Calculated properties

Formula	Space group	Case	Method	Remark	Result
aqueous-phase [Cu(C₃H₂O₄)(H₂O)₃]	-	square pyramidal, doublet, ligand bound by 2 carboxyl O; ligand, in any protonation state: malonate	ωB97M-V/SMD//B3LYP-D4 with no outer waters	-	Wiberg bond order between copper and the coordinated carboxyl oxygen 0.26; lowest Cu–H2O bond order (Wiberg) 0.06; largest Wiberg index between copper and any aqua ligand 0.16
rearranged OH-terminated amorphous InGaZnO₄ after adsorption of 0.9 HF/nm²	-	reaction HF(g) → HF(surface, split or whole), 1.16 nm² surface cell	RPBE//r2SCAN+rVV10	not checked against measurements; one patch of a glass that a learned potential made	avg. reaction energy, zero to current coverage -0.77 eV
H₂ on a TiN(111) slab whose next N layer is fully exchanged for O	-	molecular adsorbate, areal density 1.08 nm⁻²	r2SCAN+rVV10	an idealized termination	adsorbate net charge from Bader analysis 0.00 e; change in work function on adsorption (ΔΦ) -0.01 eV
NiAl	Pm-3m	In migration by the vacancy mechanism, on Al's site, paired with a vacancy of Al, rich limits set by the pure elements or spontaneous vacancies, ignoring other compounds	PBEsol on r2SCAN geometries	the same calculation in r2SCAN missed its lab check; an upper bound; diffusion in real samples may be far faster	activation energy of diffusion with equilibrium vacancies, Ni-rich 2.68 eV; activation energy of diffusion with equilibrium vacancies, Al-rich 3.80 eV
the reaction SiH3SiH2SiH2* → SiH2SiH2* + SiH3* on Si-terminated NiSi2(111)	-	-	optB88-vdW//rev-vdW-DF2	not checked against measurements	ΔE_rxn (species adsorbed separately) -0.83 eV
gas-phase reaction Ta(N(CH3)2)5 → TaH(N(CH3)2)4 + CH3NCH2	-	-	RPBE//PBE0-D3(BJ)	the same calculation in ωB97M-V missed its lab check on main-group barriers	Eyring activation enthalpy at 298 K (single step) 149.3 kJ/mol
neutral Ga atom interacting with a neutral Xe atom in vacuum	-	most stable electronic state found within the spin-unrestricted approach	scalar-relativistic r2SCAN	-	mean-square total spin ⟨S²⟩ at a distance of 0.7 Å 3.76; mean-square total spin ⟨S²⟩ at a distance of 0.8 Å 0.80; mean-square total spin ⟨S²⟩ at a distance of 0.9 Å 0.77; mean-square total spin ⟨S²⟩ at a distance of 1 Å 0.77; mean-square total spin ⟨S²⟩ at a distance of 1.1 Å 0.76; mean-square total spin ⟨S²⟩ at a distance of 1.2 Å 0.76
α-cristobalite SiO₂(101) surface with 4.9 single silanol groups per nm²	-	C atom (bonded to 3 H and Al) of intact adsorbed AlMe, surface concentration Γ = 0.61 nm⁻²	PBEsol ΔSCF on r2SCAN+rVV10 geometries	its lab check passed, but had no case like this	E_B(C 1s) (adsorbate-free surface E_vac = 0, calibrated to one experimental line) 288.47 eV
neutral Be atom interacting with a neutral La atom in vacuum	-	lowest-lying state found, central collision (b = 0), energy in the centre-of-mass frame	scalar-relativistic ωB97M-V	not checked against measurements	distance of closest approach at 1 eV 1.969 Å; distance of closest approach at 3 eV 1.752 Å; distance of closest approach at 10 eV 1.408 Å; distance of closest approach at 30 eV 1.141 Å; distance of closest approach at 100 eV 0.838 Å; distance of closest approach at 300 eV 0.598 Å
amorphous In-Ga-Zn-O (In:Ga:Zn = 1:1:4)	-	O atom (bonded to 3 In and 1 Ga; 3.16 Å from the defect) at interstitial H (charge -1; as H on metal; nearest metals Ga at 1.6 Å, In at 2.2 Å, Zn at 2.5 Å, In at 3.4 Å and Ga at 3.5 Å)	LAK on r2SCAN geometries	such values missed their lab check; a learned potential made the glass; usually not the lowest form at this charge; includes a lasting rearrangement of the glass	C_Q(¹⁷O) 2.04 MHz
amorphous In-Ga-Zn oxide (In:Ga:Zn = 5:1:3)	-	O atom (bonded to 1 In, 1 Ga and 2 Zn; 3.17 Å from the defect) at interstitial H (charge +1; as a hydroxyl; nearest metals Zn at 2.2 Å, Ga at 2.5 Å, In at 2.7 Å, In at 2.7 Å and In at 2.7 Å)	DFT-r2SCAN	such values missed their lab check; a learned potential made the glass; the structure isn't a minimum in HSE06	C_Q(¹⁷O) 3.11 MHz; EFG tensor asymmetry 0.56
HfB2	P6/mmm	neutral Hf vacancy, rich limits set by the pure elements or spontaneous vacancies, ignoring other compounds	optB86b-vdW on r2SCAN geometries	not checked against measurements; may not be converged with the cell's size	Hf-rich formation energy 4.76 eV; B-rich formation energy 1.63 eV
amorphous InGaO_x (In/Ga = 2/1)	-	In atom (bonded to 5 O and 1 H; to 6 O without the defect; 2.00 Å from the defect) at an O vacancy holding one H (charge -1; as H on metal; the missing O was bonded to 3 In and 1 Ga; nearest metals In at 1.7 Å, Ga at 2.2 Å, In at 2.2 Å, Ga at 2.5 Å and Ga at 3.5 Å)	HSE06 on r2SCAN geometries	such values missed their lab check, which had only other elements; a learned potential made the glass; metals trap two of the electrons, and in HSE06 such forms are almost never as stable as charge +1	C_Q (e²qQ/h) of ¹¹⁵In 275 MHz
two-Si-backed N dangling-bond trap near Si₃N₄ on polar-face Al₀.₂₅Ga₀.₇₅N	-	2.4 Å into the amorphous Si3N4 from interface 2, the N face, (000-1), of Al0.25Ga0.75N against Si3N4, total charge 0, reaction: N• + H2 → N-H + H	r2SCAN + transition-state theory with a kT/h prefactor	one path at one site in one model; an end point may not be fully relaxed; the end differs between HSE06 and r2SCAN; not checked against measurements	log10 of the backward rate constant in s⁻¹, including ZPE correction, at 125 °C 4.3; log10 of the backward rate constant in s⁻¹, including ZPE correction, at 400 °C 8.0
Ta_6 on ML 1T-HfS₂	-	lowest-lying isomer found, unreacted with the support	HSE06+D3(BJ)//r2SCAN+rVV10	the same calculation in r2SCAN+rVV10 missed its lab check; rests on an intact structure that is metastable against reacting with the surface	cluster binding energy per atom vs. separated adatoms on the surface (positive = bound) 0.76 eV; average energy per atom needed to remove all atoms of the cluster from the surface to vacuum as free atoms 5.97 eV; ΔE of fission into supported clusters of size 4 and 2 4.24 eV
gas-phase reaction TiEt(OMe)3 → TiEt(OMe)2 + OMe	-	-	PBE0-D3(BJ)	not checked against measurements	ΔH_diss(298 K) of the bond 408.9 kJ/mol; reaction entropy change at 298 K, 1 bar 177 J/(mol K)
the gas-phase reaction Lu(NEtMe)3 → Lu(NEtMe)2 + NEtMe	-	-	CCSD(T)//PBE0-D3(BJ)	not checked against measurements	ΔH_diss(298 K) of the bond 354.3 kJ/mol
zinc blende gallium(III) antimonide	F4̄3m	Sn_Sb center, best-case growth conditions for incorporation, μ_Sn = 0 eV and μ_Sb = -0.42 eV with the elemental standard states as zero	r2SCAN+rVV10 with HSE06 band edges	an unsure finite-size correction; not checked against measurements	defect formation energy of the -1 charge state for E_F at the valence band edge 0.57 eV; formation energy for E_F in the middle of the band gap 0.13 eV
Si vacancy on Rh-terminated Pnma Rh2Si(100)	-	most stable termination, unreconstructed	RPBE	the same calculation in r2SCAN missed its lab check on pure metals' adatoms	migration barrier parallel to [010] 1.49 eV; activation energy for diffusion along [010] (formation + migration), stoichiometric crystal at 300 °C 2.01 eV; hopping barrier across [010] 2.04 eV; sum of formation and migration energies for diffusion across [010], stoichiometric composition at 300 °C 2.57 eV
neutral Lu atom interacting with a neutral Tl atom in vacuum	-	state: lowest found, energy reference: free atoms	scalar-relativistic ωB97M-V	not checked against measurements	interaction energy ΔE_int at 1 Å 319.9 eV; interaction energy ΔE_int at 1.1 Å 204.0 eV
C in-diffusion at Si-terminated C54 TiSi₂(111)	-	axes a < b < c, 1.5 C atoms/nm², from its most stable site on the surface to that up to 2.15 Å deep	BEEF-vdW + harmonic transition-state theory on rescaled rev-vdW-DF2 geometries and vibrations	not checked against measurements; the clean surface is partly reconstructed; a host atom moved far off its site	decadic logarithm of the 200 °C rate coefficient in s⁻¹ -2.4; decadic logarithm of the 300 °C rate coefficient in s⁻¹ 0.3; decadic logarithm of the 400 °C rate coefficient in s⁻¹ 2.3
β-ZrF₄(1̄11) slab	-	top Zr atom (originally bonded to 6 F), 1.80 nm² surface cell	r2SCAN+rVV10	-	Bader atomic charge of Zr 2.89 e; shortest Zr-surface bond distance, d_min 1.99 Å
N(CH₃)₂ adlayer on the Co/Si-terminated CoSi(100) surface	-	surface cell area 1.17 nm²	optB88-vdW//rev-vdW-DF2	not checked against measurements	Ē_f per adsorbate (θ = 6.0 nm⁻², zero of energy: CH₄(g), NH₃(g), H₂(g)) 1.55 eV
HfO₂ (amorphous, 6.7 surface OH per nm²)	-	C atom (bonded to 2 H, N and C) of intact adsorbed BuNH2, surface concentration Γ = 0.84 nm⁻²	r2SCAN on r2SCAN+rVV10 geometries	one small patch, and a learned potential made the glass	Bader charge on C in the ground state 0.34 e; C Bader charge (core-hole state, incl. hole charge) -0.75 e; adsorbate Bader electron gain in the core-hole state (overstates charge transfer) 0.12